DFT results

1. BaAsBr (No. 9), (010) face, 9.8-Å-thick slab: DFT (LDA) (remark: doubtful: the cells may differ in a second way, such as a distortion that only some of them made, so their differences needn't come from the stated change) electron affinity 3.61 eV
2. BiSbSe2Te (No. 166), sheet, 1 monolayer: TPSS ionization potential 5.65 eV
3. PtGeSb2Te5 (No. 156): DFT (r2SCAN) (remark: doubtful: the k-mesh, or the interpolation on it, may be too coarse) density of states within about 0.4 eV of the Fermi level 0.542 states/eV per atom
4. Hf3ZrO8 (Amm2), neutral O vacancy (site 3 of 6), 24-atom cell, from the pure elements: PW91 (remark: doubtful: it includes the strain energy of another functional's geometry) defect formation energy 6.04 eV
5. Mg3Zn2S5 (magnesium zinc sulfide) (No. 139), neutral S monovacancy (V_{S}) (next to 4 Mg and 2 Zn), calculated in a cell of 50 atoms: DFT-PBEsol mean outward shift of the defect site's first shell of neighbours 0.114 Å, largest shift of a host atom 0.120 Å
6. Mg6SnPbO2 (magnesium tin lead oxide) (No. 139), B-on-O substitution (B_{O}), 1 in every 6 substituted: r2SCAN+rVV10 density of states within about 0.4 eV of the Fermi level 0.254 states/eV per atom
7. MgZn3O4 (Pm-3m), N substituting for O (next to 2 Mg and 4 Zn), 1 in 16: DFT-PBEsol substitution energy 4.65 eV
8. molybdenite (molybdenum disulfide) (No. 194), neutral Mo monovacancy (V_{Mo}), calculated in a cell of 24 atoms: hybrid DFT (HSE06) (remark: doubtful: the moment doesn't fit the electron count, so bands are partly filled on this k-mesh) calculated gap between filled and empty levels 0.000 eV, net spin moment of the cell 1.5 μB, largest spin moment on one atom 0.181 μB